First-principles data

| crystal | space group | functional | result |
|---|---|---|---|
| TlIF6 | R-3m | DFT-r2SCAN | electron mass (in the ab plane) 1.2 m_e; electron mass (along c) 1.3 m_e |
| AcCoPaO5 | C2/c | r2SCAN+U | electron mass (along c) 7.1 m_e; electron mass (along b) 17 m_e; electron mass (normal to the bc plane) 29 m_e |
| Cs4RuO4 | C2/m | r2SCAN+rVV10 | electron mass (at 7° from a) 7.7 m_e; electron mass (along b) 13 m_e; electron mass (at 7° from the normal to the ab plane) 32 m_e |
| YAgCdF6 | P42nm | DFT-r2SCAN | electron mass (in the ab plane) 0.58 m_e; electron mass (along c) 0.55 m_e |
| AgNiF3 (silver nickel fluoride) | R-3 | r2SCAN+U | electron mass (in the ab plane) 0.55 m_e; electron mass (along c) 0.49 m_e |
| CuCN2 | Cmcm | DFT-r2SCAN | electron mass (along c) 0.33 m_e; electron mass (along a) 1.3 m_e |
| C12H24Br2FeN24O6 | P-1 | r2SCAN+rVV10 | electron mass (at 2° from [111]) 6.9 m_e; electron mass (at 10° from [11−1]) 19 m_e |
| AuAsSe4 | P-1 | r2SCAN+rVV10 | electron mass (at 19° from c) 0.47 m_e; electron mass (at 26° from [1−11]) 0.74 m_e; electron mass (at 11° from [110]) 1.0 m_e |
| NpBr4Cl2 | P-1 | r2SCAN+rVV10 | electron mass (at 13° from b) 5.9 m_e; electron mass (at 16° from a) 15 m_e |
| Rb2NaInP2 (rubidium sodium indium phosphide) | Ibam | r2SCAN+rVV10 | electron mass (along c) 0.18 m_e; electron mass (along a) 0.20 m_e; electron mass (along b) 0.20 m_e |
| Na5SrNbP4 (sodium strontium niobium phosphide) | Cc | DFT-r2SCAN | electron mass (at 14° from [101]) 0.60 m_e; electron mass (along b) 1.1 m_e; electron mass (along [10−1]) 2.4 m_e |
| RbPaCl5 (rubidium protactinium chloride) | C2/c | r2SCAN+rVV10 | electron mass (along c) 11 m_e |
| HfNBr | Pmmn | r2SCAN+rVV10 | electron mass (along b) 0.32 m_e; electron mass (along a) 0.39 m_e |
| LiAcPuO5 | C2/c | DFT-r2SCAN | electron mass (at 2° from [101]) 3.9 m_e; electron mass (along b) 15 m_e; electron mass (at 10° from [10−1]) 34 m_e |
| Ba3Lu2O5Te | P4/mmm | DFT-r2SCAN | electron mass (in the ab plane) 0.71 m_e; electron mass (along c) 0.34 m_e |
| Ra2CuPoO6 | I4/mmm | DFT-r2SCAN | electron mass (in the ab plane) 0.49 m_e; electron mass (along c) 0.38 m_e |